{"formula": "ZrTiSe2Te2", "sg": "P3m1", "case": "neutral Te-on-Se antisite (next to 3 Zr), 24-atom cell", "xc": "r²SCAN+D3(BJ)", "average outward displacement of the defect's nearest neighbors [Å]": 0.062, "maximum host-atom displacement [Å]": 0.070}
{"formula": "Cd8S4SeTe3", "sg": "P1", "case": "neutral Cd vacancy (site 3 of 8), 32-atom cell", "xc": "r2SCAN meta-GGA", "average outward displacement of the defect's nearest neighbors [Å]": -0.323, "maximum host-atom displacement [Å]": 0.510}
{"formula": "In7GaSb8", "sg": "Pmm2", "case": "neutral Sb vacancy (site 2 of 6), 32-atom cell", "xc": "r2SCAN meta-GGA", "average outward displacement of the defect's nearest neighbors [Å]": -0.361, "maximum host-atom displacement [Å]": 0.398}
{"formula": "Pt2Ni12Si7", "sg": "P-6", "case": "neutral Pt vacancy (site 1 of 2), 42-atom cell", "xc": "r2SCAN meta-GGA", "average outward displacement of the defect's nearest neighbors [Å]": -0.018, "maximum host-atom displacement [Å]": 0.031}
{"formula": "intermetallic SrMg6Al2", "sg": "P4/mmm", "case": "neutral Mg vacancy (site 2 of 3), 72-atom cell", "xc": "r2SCAN meta-GGA", "average outward displacement of the defect's nearest neighbors [Å]": -0.006, "maximum host-atom displacement [Å]": 0.059}
{"formula": "InAlAsSb", "sg": "Cm", "case": "neutral In vacancy (next to 4 As), 32-atom cell", "xc": "r2SCAN meta-GGA", "average outward displacement of the defect's nearest neighbors [Å]": -0.188, "maximum host-atom displacement [Å]": 0.253}
{"formula": "Zr3Ta2WC6", "sg": "P1", "case": "neutral Zr vacancy (site 2 of 3), 36-atom cell", "xc": "GGA-PBEsol", "average outward displacement of the defect's nearest neighbors [Å]": 0.027, "maximum host-atom displacement [Å]": 0.179}
{"formula": "strontium tungsten oxide SrW4O12", "sg": "Im-3m", "case": "neutral O vacancy, 34-atom cell", "xc": "r2SCAN meta-GGA", "average outward displacement of the defect's nearest neighbors [Å]": 0.077, "maximum host-atom displacement [Å]": 0.174}